DFT results

At the MACE-MPA-0 (machine-learned potential) level, Ce2ZnNiN in P4/mmm shows a Hill-averaged shear modulus GH of 26.81 GPa, an E_VRH of 72.94 GPa, an elastic constant C11 of 162.3 GPa, an elastic constant C12 of 54.66 GPa, an elastic constant C13 of 54.15 GPa and an elastic constant C33 of 134.3 GPa. According to DFT-PBEsol, Hg3ZnS2Te2 in P3m1 (on the lattice of Cd3ZnS2Te2) has a bulk modulus B0 of 57 GPa. According to rVV10, C11H15AgCl2N2O2 in P1 (remark: doubtful: the cell isn't fully relaxed) has an orientationally averaged effective hole mass (harmonic average) of 3.576 m_e. At the DFT-PBEsol level, Ca₃NbN₃ in Cmcm shows a cell parameter a of 8.704 Å, a cell parameter along the b axis of 10.53 Å, a unit cell dimension c of 5.102 Å, a ρ_calc of 3.623 g/cm3 and an average nearest-neighbor distance of 2.149 Å. At the DFT-r2SCAN level, Ca₂VO₄ in I4/mmm shows an E_f of -3.1 eV per atom. According to SOGGA11, In₃GaP₃Sb in Amm2 has a ΘD (elastic) of 229.0 K. At the r²SCAN+rVV10 level, SnGeSe2 in Pmn21 (+1% uniaxial strain along [100]) shows an orientationally averaged effective hole mass (harmonic average) of 0.272 m_e, an E(ε) − E(0) of 0.434 meV per atom and a uniaxial stress σ (positive in tension) of 0.519 GPa. According to mBJ, AuGaOS in P2₁/c has a theoretical minimum direct band gap of 2.799 eV. According to DFT-r2SCAN, Nb₂VN₃ in R32 has an atomic volume of 10 Å³/atom. At the PET-OMAD-S (machine-learned potential) level, La₃Ru₂Ge₃ in C2/m (-2% biaxial strain parallel to (010)) shows an E(ε) − E(0) of 8.391 meV per atom and a ⟨σ∥⟩ (tension positive) of -3.031 GPa. At the BEEF-vdW level, Li₃Ga in Fm3̄m shows an atomic volume of 16 Å³/atom. At the DFT-PBEsol level, Pt₂CuZn in Pmmm shows an E_f of -0.4 eV per atom.